Calculated properties

Ti3SiB4 (P-6m2) by r2SCAN -> E_form -0.97 eV per atom
Ba₂PtH₄ (Pmmn) by r2SCAN+rVV10 -> E_form -0.65 eV per atom
ZnAl₄ (R-3m) by r2SCAN -> E_form 0.01 eV per atom
LiGe₄Se (P-3m1) by r2SCAN+rVV10 -> E_form -0.36 eV per atom
La₅RhSn₄ (Cmcm) by r2SCAN -> E_form -0.86 eV per atom
PtAg (P-6m2) by r2SCAN -> E_form -0.07 eV per atom
CaY₃ZnInSe₈ (R3m) by r2SCAN+rVV10 -> E_form -1.69 eV per atom
PdBi₂ (Pa-3) by r2SCAN+rVV10 -> E_form -0.19 eV per atom
CaNi₉O₁₀ (P4/mmm) by r2SCAN+U+rVV10 -> E_form -1.38 eV per atom
Be₂Au₄O₅(OH)₃F₃ (P2₁/m) by PBE0 -> E_form -1.08 eV per atom
BaTiO₃ (BTO) (R-3) by HSE06 -> E_form -3.11 eV per atom; vs experiment: BaTiO3 (P4mm): formation enthalpy -1659.8 kJ/mol (298 K)
ScZrCo2Si2 (Pmc21) by r2SCAN -> E_form -0.80 eV per atom
Cr₄HO₆ (R3) by r2SCAN+U -> E_form -1.95 eV per atom
Li2GdSiO3N (Cm) by r2SCAN -> E_form -2.50 eV per atom
Au₂MoO₄ (P4/nbm) by r2SCAN -> E_form -1.08 eV per atom
HgB₄As₄S (I-4) by r2SCAN+rVV10 -> E_form 0.16 eV per atom